With r2SCAN+rVV10, we obtain for a vacuum-separated Hf0.5Zr0.5O2 (210) slab containing 8 cation planes and constructed from the antipolar orthorhombic structure (space group Pbca) (6 H2O adsorbed on each side of the slab per 73 Å² cell, Hf and Zr on alternating planes, indexed to a 10.0 × 5.2 × 5.1 Å bulk cell) (remark: not checked against measurements; sensitive to the arrangement of H) a mean bond distance from O to its 3 nearest-neighbor cations at the surface where the vacuum level is lower of 2.10 Å, a mean net Bader charge of O with 3 nearest-neighbor cations at the face with the lower E_vac of -1.32 e, an average bond length of OH bonded to 1 cation on the surface with the lower vacuum level of 2.10 Å, a mean Bader charge on OH coordinated to 1 cation on the lower-vacuum-level side of -0.68 e, an average bond length d of OH with 2 cation neighbors on the lower-vacuum-level side of 2.19 Å and an average net Bader charge of OH with 2 cation neighbors at the lower-vacuum-level surface of -0.70 e.